Computed values

r²SCAN+D3(BJ) run on tin disulfide (SnS2), sheet finished: ionization potential (IP) = 7.11 eV
revPBE run on HAlO2, sheet, +2.4% in-plane uniaxial strain perpendicular to the shortest lattice vector finished: ionization potential (IP) = 5.88 eV
PBEsol run on BiSbSe2Te, sheet finished: ionization potential (IP) = 5.61 eV
HSEsol run on InBiSTe2, sheet (remark: doubtful) finished: ionization potential (IP) = 5.90 eV
HSE06 run on CdSnBr6 (cadmium tin bromide), sheet, at the lattice parameters of ZnSnBr6 finished: ionization potential (IP) = 7.96 eV
r²SCAN run on GeBi2S2Te2, sheet, +3.2% in-plane uniaxial strain perpendicular to the shortest lattice vector (remark: doubtful) finished: ionization potential (IP) = 5.76 eV
PW91 run on indium monoselenide (InSe), sheet, biaxial strain ε∥ = -0.75% finished: ionization potential (IP) = 6.03 eV
PBE run on MoS2, sheet finished: ionization potential (IP) = 5.94 eV
HSE06@PBE run on platinum diselenide (PtSe2), sheet, +2% in-plane uniaxial strain perpendicular to the shortest lattice vector finished: ionization potential (IP) = 6.03 eV
r²SCAN run on ZrSnSe4 (zirconium tin selenide), sheet, biaxial strain ε∥ = +1.2% finished: ionization potential (IP) = 6.27 eV
HSE06 run on Sc4Se3Te3, sheet finished: ionization potential (IP) = 5.86 eV
r²SCAN run on CaH2O2, sheet, biaxial strain ε∥ = +1.5% finished: ionization potential (IP) = 5.23 eV